Simulation summary

r2SCAN+rVV10 predicts that Rb2NiMnSe4 (Fddd) has a V_zz(Se) of -13.9 ×10²¹ V/m² and a Se-site field-gradient asymmetry parameter of 0.44. r2SCAN+U gives K2MnV4O12 (P2_1/c) a V_zz(K) of 0.75 ×10²¹ V/m², a K-site field-gradient asymmetry parameter of 0.52, an absolute value of the nuclear quadrupole coupling constant of potassium of 1.09 MHz, a highest K NQR frequency of 0.571 MHz, a V_zz(Mn) of -0.69 ×10²¹ V/m² and a Mn-site field-gradient asymmetry parameter of 0.94. r2SCAN meta-GGA predicts that PdPtSb (P4/nmm) has a V_zz(Pd) of -3.52 ×10²¹ V/m², a Pd-site field-gradient asymmetry parameter of 0.00, an absolute value of the nuclear quadrupole coupling constant of palladium of 56.2 MHz, a highest Pd NQR frequency of 16.8 MHz, a V_zz(Sb) of -11.7 ×10²¹ V/m² and a Sb-site field-gradient asymmetry parameter of 0.00. r2SCAN+U predicts that hexagonal dirubidium hexafluoromanganate has a V_zz(Mn) of 0.178 ×10²¹ V/m², a Mn-site field-gradient asymmetry parameter of 0.00, an absolute value of the nuclear quadrupole coupling constant of manganese of 1.42 MHz and a highest Mn NQR frequency of 0.427 MHz. r2SCAN meta-GGA predicts that In2PaNbO8 (Cmmm) has a V_zz(Nb) of 6.86 ×10²¹ V/m², a Nb-site field-gradient asymmetry parameter of 0.62, an absolute value of the nuclear quadrupole coupling constant of niobium of 53.0 MHz and a highest Nb NQR frequency of 8.56 MHz. r2SCAN meta-GGA predicts that BaSrHfSnO6 (F-43m) has a V_zz(Ba) of 0.00 ×10²¹ V/m², a V_zz(Sr) of 0.00 ×10²¹ V/m², a V_zz(Hf) of 0.00 ×10²¹ V/m², a V_zz(Sn) of 0.00 ×10²¹ V/m², a V_zz(O) of 4.53 ×10²¹ V/m² and an O-site field-gradient asymmetry parameter of 0.32. r2SCAN meta-GGA gives ScRh6As4 (P-6m2) a V_zz(Sc) of -1.20 ×10²¹ V/m², a Sc-site field-gradient asymmetry parameter of 0.00, an absolute value of the nuclear quadrupole coupling constant of scandium of 6.38 MHz and a highest Sc NQR frequency of 1.37 MHz. r2SCAN meta-GGA predicts that Ti6Fe5Ga (Immm) has a V_zz(Ga) of 0.72 ×10²¹ V/m², a Ga-site field-gradient asymmetry parameter of 0.73, an absolute value of the nuclear quadrupole coupling constant of gallium of 2.98 MHz and a highest Ga NQR frequency of 1.62 MHz.